First-principles data

crystal & case & theory & remark & result \\
\hline
amorphous HfO2 with 6.7 OH per nm² & reaction O-H* + HfCl4 → O-HfCl3* + HCl at a full inhibitor layer of phenylphosphonic acid (bound by PhPO3H2 + OH* → PC6H5O3* + H* + H2O; 3.3 per nm²), less one molecule per cell,, 1.19 nm² cell, gas at 10 Pa & transition-state theory on rev-vdW-DF2//r2SCAN+rVV10 & not checked against measurements; from a constrained structure, not a true saddle; one patch of a glass that a learned potential made; the true top may be higher; with estimated vibrations & log k (base 10, k in s⁻¹) for the surface reaction from the adsorbed state at 250 °C 2.4 \\
bare W(110) slab & MoCl5 adsorbed on a full inhibitor layer of phenol (bound by phenol → C6H5O* + ½ H2; 2.7 per nm²), less one molecule per cell,, 1.48 nm² cell & rev-vdW-DF2//r2SCAN+rVV10 & not checked against measurements & adsorption energy of the intact molecule, negative when bound -4.12 eV \\
bare Cu(111) slab & reaction Mn(iPr-amd)2 → Mn(iPr-amd)* + iPr-amd* (Mn(iPr-amd)2 = bis(N,N'-diisopropylacetamidinato)manganese), 1.48 nm² cell, gas at 10 Pa & transition-state theory on optB88-vdW//r2SCAN+rVV10 & r2SCAN+rVV10 missed its lab check on sticking probabilities; crowded by its periodic images; from a constrained structure, not a true saddle; the adsorbed molecule has a nearly broken bond; the product can fall back, so it assumes a further step that takes 1 s; with estimated vibrations & log10 of the net turnover frequency in s⁻¹ at 150 °C, neglecting competing reactions 3.0; log10 of the net turnover frequency in s⁻¹ at 250 °C, neglecting competing reactions 2.8; log10 of the net turnover frequency in s⁻¹ at 350 °C, neglecting competing reactions 1.4; log10 of the net turnover frequency in s⁻¹ at 450 °C, neglecting competing reactions -1.0 \\
amorphous SiO₂ with 4.1×10¹⁴ OH/cm² & reaction O-[C10H23Si]* + MoO2Cl2 → O-MoOCl2(O[C10H23Si])* at a full inhibitor layer of (dimethylamino)dimethyl(octyl)silane (bound by SiMe2(nOct)(NMe2) + H* → SiC10H23* + C2H7N; 2.8 per nm²), less one molecule per cell,, 1.45 nm² cell, gas at 10 Pa & transition-state theory on r2SCAN+rVV10 & not checked against measurements; one patch of a glass that a learned potential made; the product can fall back, so it assumes a further step that takes 1 s; the reference layer relaxed to a lower form; the slab has a lower form; with estimated vibrations & log10 of the net turnover frequency in s⁻¹ at 250 °C, neglecting competing reactions -11.9; log10 of the net turnover frequency in s⁻¹ at 400 °C, neglecting competing reactions -11.4; log10 of the net turnover frequency in s⁻¹ at 550 °C, neglecting competing reactions -11.9 \\
β-Si3N4(0001) with 6.0 OH and 6.0 NH per nm², carrying the product of O-H* + Mo(MeCp)(CO)2(NO) → O-Mo(CO)2(NO)* + MeCpH & reaction Mo(CO)2(NO)* + H2 → Mo(CO)(NO)(H2)* + CO, 1.50 nm² cell, gas at 10 Pa & transition-state theory on ωB97M-V//r2SCAN+rVV10 & not checked against measurements; the precursor's own reaction is doubtful; the slab has a lower form & log10 k in s⁻¹ for the product desorption step at 250 °C 13.0 \\
bare Ru(0001) & reaction Ru(EtCp)2 → C14H17Ru* + H* (by C-H scission; Ru(EtCp)2 = bis(ethylcyclopentadienyl)ruthenium) at a full inhibitor layer of (dimethylamino)dimethyl(octyl)silane (bound by SiMe2(nOct)(NMe2) → SiC12H28N* + ½ H2; 1.9 per nm²), less one molecule per cell,, 1.57 nm² cell, gas at 10 Pa & transition-state theory on optB88-vdW//r2SCAN+rVV10 & not checked against measurements; the reference layer relaxed to a lower form; with estimated vibrations & Arrhenius activation energy E_a with the adsorbed state as initial state, T = 250 °C 0.93 eV; log k (base 10, k in s⁻¹) for the surface reaction from the adsorbed state at 250 °C 3.9; log10 of the reverse rate constant in s⁻¹ at 250 °C 6.0; decadic logarithm of the reaction probability per incident molecule at 250 °C -2.0 \\
clean (100) surface of TiN & reaction ZrCp(NMe2)3 → Zr(C5H5)(NMe2)2* + NMe2* (ZrCp(NMe2)3 = (cyclopentadienyl)tris(dimethylamido)zirconium) at a full inhibitor layer of aniline (bound by aniline → C6H6N* + ½ H2; 4.5 per nm²), less one molecule per cell,, 1.78 nm² cell, gas at 10 Pa & transition-state theory on r2SCAN+rVV10 & not checked against measurements; with estimated vibrations & log10 of the net turnover frequency in s⁻¹ at 150 °C, neglecting competing reactions -19.6; log10 of the net turnover frequency in s⁻¹ at 250 °C, neglecting competing reactions -17.2; log10 of the net turnover frequency in s⁻¹ at 350 °C, neglecting competing reactions -15.6 \\
bare Co(0001) slab & reaction RuCp2 → C10H9Ru* + H* (by C-H scission; RuCp2 = bis(cyclopentadienyl)ruthenium), 0.84 nm² cell & r2SCAN+rVV10 & not checked against measurements & annealed-surface reaction energy, separated reactants to adsorbed products -1.42 eV \\
amorphous Al2O3 with 7.2 OH per nm² & reaction SiHCl3 → SiHCl2* + Cl* (with one of the surface's OH pulled off it and onto the Si, so that the unit has no bond to the surface), 1.11 nm² cell & rev-vdW-DF2//r2SCAN+rVV10 & not checked against measurements; a product has no bond to the surface, and might desorb; one patch of a glass that a learned potential made; other bonds change too; the slab has a lower form & energy change of reaction from isolated reactants to adsorbed products -0.87 eV \\
dimerized Si(100)-(2×1) slab bearing one NH₂ per dimer along one side of the row and one H per dimer along the other & reaction N-H* + MoCl5 → N-MoCl4* + HCl, 1.18 nm² cell, gas at 10 Pa & transition-state theory on r2SCAN+rVV10 & this method missed its lab check on sticking probabilities; a higher saddle may lie on the way; includes a rearrangement of the surface; the adsorbed molecule has a nearly broken bond; the saddle covers only part of the step; the saddle may be that of another motion & Arrhenius activation energy E_a with the adsorbed state as initial state, T = 250 °C 0.90 eV; log10 of the prefactor of the reaction from the adsorbed state in s⁻¹ at 250 °C 11.6; log k (base 10, k in s⁻¹) for the surface reaction from the adsorbed state at 250 °C 3.0 \\